| Compound | Case | Method | Remark | Result |
|---|---|---|---|---|
| OH/NiAl(100) adlayer system with Al termination | supercell area of 1.0 nm² | r²SCAN+rVV10//rev-vdW-DF2 | not checked against measurements; the surface itself rearranges | integral formation energy per adsorbate at 13.1 nm⁻², H<sub>2</sub>O(g)/H<sub>2</sub>(g) references -1.84 eV; integral formation energy per adsorbate at 17.1 nm⁻², H<sub>2</sub>O(g)/H<sub>2</sub>(g) references -1.49 eV |
| an adlayer of RhCp on Rh(100) | 1.16 nm² cell | rev-vdW-DF2 | not checked against measurements; at best metastable in rev-vdW-DF2 | average formation energy per adsorbate with respect to solid Rh, CH<sub>4</sub> gas and H<sub>2</sub> gas, 5.2 adsorbates/nm² 5.25 eV |
| Al/Cu-terminated η2-CuAl(001) slab (axes b < c < a) with adsorbed CH<sub>3</sub>CH(CH<sub>2</sub>)CH<sub>3</sub> | supercell area of 1.23 nm² | rev-vdW-DF2 | not checked against measurements | integral formation energy per adsorbate at 5.7 nm⁻², CH<sub>4</sub>(g)/H<sub>2</sub>(g) references 2.43 eV |